{"formula": "amorphous ternary oxide containing indium and gallium in a mole ratio of 3 to 1", "case": "O atom (bonded to 4 In; 3.53 Å from the defect) at an O vacancy holding two H (charge +2; as one H on metal and a hydroxyl; the missing O was bonded to 3 In and 1 Ga; nearest metals Ga at 2.0 Å, In at 2.1 Å, In at 2.2 Å, In at 2.4 Å and In at 3.6 Å)", "xc": "r2SCAN meta-GGA", "remark": "such values missed their lab check; a learned potential made the glass", "nuclear quadrupole coupling constant C_Q of ¹⁷O [MHz]": -1.68, "electric-field-gradient (EFG) asymmetry η": 0.28}
{"formula": "amorphous ternary oxide containing gallium and zinc in a mole ratio of 1 to 5", "case": "O atom (bonded to 1 Ga and 2 Zn; 3.08 Å from the defect) at an O vacancy holding one H (charge -1; as H on metal; the missing O was bonded to 1 Ga and 3 Zn; nearest metals Ga at 1.7 Å, Zn at 1.8 Å, Zn at 2.3 Å, Zn at 2.6 Å and Zn at 3.1 Å)", "xc": "r2SCAN meta-GGA", "remark": "such values missed their lab check; a learned potential made the glass; it may ionize in a larger cell; metals trap two of the electrons, and in HSE06 such forms are almost never as stable as charge +1", "nuclear quadrupole coupling constant C_Q of ¹⁷O [MHz]": -5.36, "electric-field-gradient (EFG) asymmetry η": 0.72}
{"formula": "underdense amorphous InGaZnO4 of density 4.75 g/cm³", "case": "O atom (bonded to 1 Ga and 3 Zn; to 1 Ga and 2 Zn without the defect; 3.58 Å from the defect) at interstitial H (charge -1; as a hydroxyl; nearest metals Zn at 2.6 Å, Zn at 2.7 Å, In at 3.0 Å, Ga at 3.5 Å and In at 3.8 Å)", "xc": "HSE06 on r2SCAN geometries", "remark": "such values missed their lab check; a learned potential made the glass; the structure isn't a minimum in HSE06; metals trap two of the electrons, and in HSE06 such forms are almost never as stable as charge +1; includes a lasting rearrangement of the glass", "nuclear quadrupole coupling constant C_Q of ¹⁷O [MHz]": -3.59}
{"formula": "amorphous phase of In-Ga-Zn-O with 3:1:2 cation stoichiometry", "case": "O atom (bonded to 2 In, 1 Ga and 1 Zn; to 1 In, 1 Ga and 1 Zn without the defect; 3.44 Å from the defect) at an O vacancy with one H 2.1 Å away (charge -1; as H on metal; the missing O was bonded to 3 In; the metals nearest to the vacant site are In at 1.8 Å, In at 2.1 Å, In at 2.5 Å, In at 3.7 Å and In at 3.7 Å)", "xc": "r2SCAN meta-GGA", "remark": "such values missed their lab check; a learned potential made the glass; the structure isn't a minimum in HSE06; it may ionize in a larger cell; metals trap two of the electrons, and in HSE06 such forms are almost never as stable as charge +1", "nuclear quadrupole coupling constant C_Q of ¹⁷O [MHz]": -2.74, "electric-field-gradient (EFG) asymmetry η": 0.28}
{"formula": "amorphous In-Zn oxide (In:Zn = 1:2)", "case": "O atom (bonded to 2 In and 2 Zn; 2.63 Å from the defect) at an O vacancy holding two H (charge +2; as one H on metal and a hydroxyl; the missing O was bonded to 2 In and 2 Zn; nearest metals In at 2.1 Å, Zn at 2.1 Å, Zn at 2.4 Å, In at 2.8 Å and Zn at 3.0 Å)", "xc": "r2SCAN meta-GGA", "remark": "such values missed their lab check; a learned potential made the glass", "nuclear quadrupole coupling constant C_Q of ¹⁷O [MHz]": 2.17, "electric-field-gradient (EFG) asymmetry η": 0.80}
{"formula": "amorphous phase of In-Ga-Zn-O with 2:1:3 cation stoichiometry", "case": "O atom (bonded to 2 In and 2 Zn; 2.72 Å from the defect) at interstitial H (charge -1; as H on metal; nearest metals Zn at 1.5 Å, Zn at 1.8 Å, Zn at 1.9 Å, Zn at 2.9 Å and Zn at 3.4 Å)", "xc": "LAK on r2SCAN geometries", "remark": "such values missed their lab check; a learned potential made the glass; usually not the lowest form at this charge; includes a lasting rearrangement of the glass", "nuclear quadrupole coupling constant C_Q of ¹⁷O [MHz]": -1.76}
{"formula": "amorphous phase of In-Ga-Zn-O with 1:3:2 cation stoichiometry", "case": "O atom (bonded to 1 In and 2 Ga; 3.86 Å from the defect) at interstitial H (charge -1; as H on metal; nearest metals Ga at 1.8 Å, In at 1.9 Å, Ga at 3.1 Å, Ga at 3.3 Å and Ga at 3.3 Å)", "xc": "HSE06 on r2SCAN geometries", "remark": "such values missed their lab check; a learned potential made the glass; usually not the lowest form at this charge; includes a lasting rearrangement of the glass", "nuclear quadrupole coupling constant C_Q of ¹⁷O [MHz]": 5.38}
{"formula": "amorphous ternary oxide containing indium and zinc in a mole ratio of 1 to 3", "case": "O atom (bonded to 2 In and 1 Zn; 3.46 Å from the defect) at interstitial H (charge -1; as a hydroxyl; nearest metals In at 2.5 Å, Zn at 2.5 Å, Zn at 2.6 Å, Zn at 2.6 Å and Zn at 2.7 Å)", "xc": "HSE06 on r2SCAN geometries", "remark": "such values missed their lab check; a learned potential made the glass; it may ionize in a larger cell; metals trap two of the electrons, and in HSE06 such forms are almost never as stable as charge +1; includes a lasting rearrangement of the glass", "nuclear quadrupole coupling constant C_Q of ¹⁷O [MHz]": 4.89}
{"formula": "amorphous ternary oxide containing indium and gallium in a mole ratio of 2 to 1", "case": "O atom (bonded to 4 In; 2.41 Å from the defect) at an O vacancy holding one H (charge +1; as H on metal; the missing O was bonded to 4 In; nearest metals In at 2.0 Å, In at 2.3 Å, In at 2.4 Å, In at 2.5 Å and In at 3.3 Å)", "xc": "r2SCAN meta-GGA", "remark": "such values missed their lab check; a learned potential made the glass; includes a lasting rearrangement of the glass", "nuclear quadrupole coupling constant C_Q of ¹⁷O [MHz]": 2.21, "electric-field-gradient (EFG) asymmetry η": 0.22}
{"formula": "amorphous phase of In-Ga-Zn-O with 4:1:1 cation stoichiometry", "case": "O atom (bonded to 3 In and 1 Zn at 1.99 to 2.34 Å), non-defective cell, melt-quench realization 6", "xc": "r2SCAN meta-GGA", "remark": "such values missed their lab check; a learned potential made the glass", "nuclear quadrupole coupling constant C_Q of ¹⁷O [MHz]": 2.51, "electric-field-gradient (EFG) asymmetry η": 0.76}
{"formula": "amorphous ternary oxide containing gallium and zinc in a mole ratio of 1 to 2", "case": "O atom (bonded to 1 Ga and 3 Zn; 3.11 Å from the defect) at an O vacancy holding one H (charge -1; as H on metal; the missing O was bonded to 4 Zn; nearest metals Zn at 1.8 Å, Zn at 1.8 Å, Zn at 2.0 Å, Zn at 2.2 Å and Ga at 3.1 Å)", "xc": "r2SCAN meta-GGA", "remark": "such values missed their lab check; a learned potential made the glass; it may ionize in a larger cell; metals trap two of the electrons, and in HSE06 such forms are almost never as stable as charge +1", "nuclear quadrupole coupling constant C_Q of ¹⁷O [MHz]": 4.11, "electric-field-gradient (EFG) asymmetry η": 0.20}
{"formula": "amorphous Ga2O3", "case": "O atom (bonded to 3 Ga; 2.66 Å from the defect) at an O vacancy holding one H (charge -1; as H on metal; the missing O was bonded to 3 Ga; nearest metals Ga at 1.7 Å, Ga at 1.9 Å, Ga at 2.1 Å, Ga at 3.1 Å and Ga at 3.3 Å)", "xc": "HSE06 on r2SCAN geometries", "remark": "such values missed their lab check; a learned potential made the glass; metals trap two of the electrons; includes a lasting rearrangement of the glass", "nuclear quadrupole coupling constant C_Q of ¹⁷O [MHz]": 6.53}